ordered Al₀.₆₂₅Ga₀.₃₇₅Te₀.₅Se₀.₅, free-standing 2D crystal
functional: DFT-PBE
calculated largest eigenvalue gap in the neighborhood of the Fermi level: 1.267 eV
calculated occupied-unoccupied gap: 1.267 eV

orthorhombic Sb₂Se₃
functional: HSE06@PBE
calculated largest eigenvalue gap in the neighborhood of the Fermi level: 1.253 eV
calculated occupied-unoccupied gap: 1.253 eV
measured: band gap 1.2 eV (300 K)

Bi₂V₂O₇Cl (space group P1), pair arrangement: intermediate
functional: r²SCAN+rVV10
calculated largest eigenvalue gap in the neighborhood of the Fermi level: 1.454 eV
calculated occupied-unoccupied gap: 1.126 eV

PbSi₅C₆ (space group Cm), Ge replacing Si (GeSi) (site 3 of 5), 1 in every 10 substituted
functional: HSE06@PBE
calculated largest eigenvalue gap in the neighborhood of the Fermi level: 1.561 eV
calculated occupied-unoccupied gap: 1.561 eV